Formula & Case & Theory & Remark & net Bader charge of the carbon atom under attack [e] & Bader charge of the double bond's other C [e] \\
\hline
amorphous C96H54 (a-C:H, [H] = 36 at.%) & reaction C=C + HF → C(F)-CH of one molecule with one C=C bond, at one 1.35 Å bond picked for a low transition state, with the attacked C bonded to 3 C, and the double bond's other C to 3 C at angles of 109° and 115° to the bond, before the molecule comes & r²SCAN+rVV10 & the glass is a bond-switching model & 0.01 & -0.12 \\